a-InGaZnO4 model prepared by cooling at 270 K/ps, O atom (bonded to 1 In, 1 Ga and 1 Zn at 1.81 to 2.10 Å), defect-free quenched configuration #4 / r2SCAN with semicore states (remark: such values missed their lab check; a learned potential made the glass) / ¹⁷O quadrupole coupling constant (C_Q): 3.30 MHz